compound	symmetry	system	method	remark	result
cubic Hf2IrCu	#225	lattice fixed to that of Hf2FeCu	r²SCAN	-	average DOS within approximately ±0.2 eV of the Fermi level 0.597 states/eV per atom; average v_F 4.455 10⁵ m/s
monoclinic ordered AlP0.8Sb0.2	#8	-	HSE06	without LO-TO splitting	highest optical phonon frequency at Γ 441 cm^-1